With RPBE ΔSCF on r2SCAN+rVV10 geometries, we obtain for a surface Mo atom (bonded to 2 O and 10 Mo, and to O of the adsorbate; 1.1 Å below the adsorbate-free surface's top heavy atom) beside intact adsorbed HCOOH on p(2×1)-O/Mo(110) (0.5 ML, threefold hollow) (coverage 0.89 × 10¹⁴ cm⁻²) (remark: at best metastable, as a reacted form is lower) a Mo 3d5/2 binding energy (referenced to the Fermi level, calibrated to one measured line) of 228.35 eV and a Mo 3d5/2 core-level shift with respect to the substrate line of 0.45 eV.